Calculated properties

compound  case  theory  remark  segregation energy from the film's middle (negative if favorable) [eV per Ta]
free-standing (001) slab of polar orthorhombic (Pca21) ZrO2 with 6 cation layers  c-polar, 1×2 cell, 2 OH⁻ on the +P face and 2 H⁺ on the −P face, 1 Ta-for-Zr and 1 N-for-O per 53 Å² cell, dopants in the surface cation layer at the −P end  r2SCAN+rVV10  this method missed its lab check  -1.028
freestanding (101)-oriented tetragonal Hf0.5Zr0.5O2 (P42/nmc) thin film with a thickness of 6 cation layers  indexed on a 3.6 × 3.6 × 5.2 Å cell, Hf and Zr in alternate planes, bare, doped with 1 Ta for Hf and 1 N for O per 45 Å² cell, dopants in the second cation layer  one-shot HSE06 on r2SCAN+rVV10 orbitals and geometries  the same calculation in r2SCAN+rVV10 missed its lab check; the doped film is only metastable; the doped film is only metastable with the dopants in the middle  -0.439